Simulation summary

Formula  Symmetry  Case  Theory  Remark  Result
a-Ga-Zn-O (cation ratio Ga:Zn = 5:1)  -  O atom (bonded to 3 Ga; 2.63 Å from the defect) at an O vacancy holding one H (charge +1; as H on metal; the missing O was bonded to 3 Ga; nearest metals Ga at 1.7 Å, Ga at 1.8 Å, Ga at 2.6 Å, Ga at 3.3 Å and Ga at 3.4 Å)  r2SCAN  such values missed their lab check; a learned potential made the glass; includes a lasting rearrangement of the glass  ¹⁷O quadrupolar coupling constant C_Q 5.71 MHz; quadrupolar asymmetry 0.40
amorphous InGaZnO4 with 6.9 OH per nm²  -  band of the C-C stretch of CH3 bonded to C (mixed with the rock of CH3 bonded to C; skeletal bend at C bonded to three C and N; the highest in wavenumber of 3 such; 2 modes per cell) at the reacting site before the step O-H* + O-SiH2(NHtBu)* → (O)2SiH2* + tBuNH2 (earlier: SiH2(NHtBu)2 binds at O-H and loses NHtBu as tBuNH2), 1.2 nm² cell  PBEsol  not checked against measurements; one small patch, and a learned potential made the glass; rough, from few k-points  sum of the two in-plane components of the infrared intensity per cell 95 km/mol
diamond-cubic Ge  Fd-3m  interstitial vanadium (V, which isn't a vacancy), at the measured lattice, charge +1, spin 2, about Td symmetry, nucleus: Ge with 4 Ge at 2.44 to 2.45 Å, 6.19 Å from the atom with the most spin, mean of 12 alike  PBEsol on HSE06 geometries  not a gapped ground state in this method; the isotropic part lacks core polarization  ⁷³Ge Fermi contact hyperfine interaction -2.39 MHz; ⁷³Ge dipolar hyperfine constant T (A∥ = a_iso + 2T) -0.03 MHz
OH-terminated α-cristobalite SiO₂(101) with 4.9 single Si-OH groups per nm²  -  band of the umbrella of CH3 bonded to Si (3 modes per cell) at the reacting site before the step O-SiMe3* + GaMe3 → O-GaMe2* + SiMe4 (earlier: SiMe3(NMe2) binds at O-H and loses NMe2 as HNMe2), cell covering 1.6 square nanometres  PBEsol  not checked against measurements; rough, from few k-points  sum of the two in-plane components of the infrared intensity per cell 99 km/mol
HfO2  Pca21  Sc on Hf's site next to Ti on Hf's site, charge 0, spin 1/2, about C1 symmetry, nucleus: O with 1 Ti at 2.03 Å and 2 Hf at 2.08 to 2.16 Å, 2.56 Å from the atom with the most spin  r²SCAN on HSE06 geometries  a lower, rearranged state exists; the electron may be partly the host's own  CQ(¹⁷O) -1.46 MHz; net unpaired spin inside the atomic Voronoi polyhedron 0.090 electrons
RhSi  Pnma  W on Si's site, rich limits set by the pure elements or spontaneous vacancies, ignoring other compounds  PBEsol on r²SCAN geometries  not checked against measurements  solution energy of W under Rh-rich conditions, relative to bulk W 2.10 eV; solution energy of W under Si-rich conditions, relative to bulk W 3.87 eV
clean (111) surface of rhodium  -  band of the antisymmetric deformation of CH3 bonded to Al (mixed with the antisymmetric deformation of CH3 bonded to Al and Rh; 3 modes per cell) at the reacting site after the step AlMe3 → AlMe2* + Me*, cell covering 1.0 square nanometres  PBEsol  not checked against measurements; the product may have lower forms  infrared band strength per cell for out-of-plane polarisation 0.1 km/mol
amorphous Al₂O₃ bearing 7.2 OH groups per square nanometer  -  O atom (bonded to C and Si, and to Al of the surface) of intact adsorbed Si(OEt)4, areal coverage of 0.45 per square nanometer  r²SCAN+rVV10  one small patch, and a learned potential made the glass; the surface is metastable, as it has a lower form  d_O-C 1.48 Å; d_O-Si 1.67 Å; bond length between adsorbate O and surface Al 2.03 Å; perpendicular height above the outermost heavy atom of the adsorbate-free substrate 0.1 Å
gaseous SiF3(SH)  -  name: trifluoro(sulfanyl)silane  binary-encounter-Bethe (BEB) theory on Hartree-Fock orbitals with an ωB97M-V threshold  this method missed its lab check  maximum total electron ionization cross section σ_max 8.04 Å²
otherwise bare Y₂O₃(111) slab in the bixbyite structure carrying 6.2 adsorbed HBr per nm²  -  simulation cell with a 1.94 nm² cross-section parallel to the surface  r²SCAN+rVV10  a rebuilt layer, which a real surface needn't reach  change in vacuum level on surface modification, aligned to the potential in the slab interior 1.18 eV
Si–Ge bond cleavage in SiF₃-Ge(GeH₃)₃ (a cluster model of SiGe) by HF₂⁻ in aqueous solution  -  explicit solvation by 3 further H2O, 1 mol dm⁻³ etchant, by an associative mechanism  r²SCAN-D4/SMD//B3LYP-D4  this method missed its lab check; the vibrations don't confirm a saddle  G_rel of the 3rd TS (Si-Ge bond-breaking step, T = 25 °C, zero at isolated reactants) -7.8 kJ mol⁻¹
β-phase Ga₂O₃(010) surface after hydroxylation, with areal densities of 5.8 nm⁻² for terminal OH and 5.8 nm⁻² for bridging OH  -  reaction O-H* + Ga(NMe2)3 → O-Ga(NMe2)2* + HNMe2 (first ligand exchange), cell cross-section 1.37 nm² parallel to the surface  r²SCAN+rVV10  a surface atom is also pulled from its site; other bonds change too  difference in zero-point energy between the separated products and the separated reactants (products minus reactants) 0.02 eV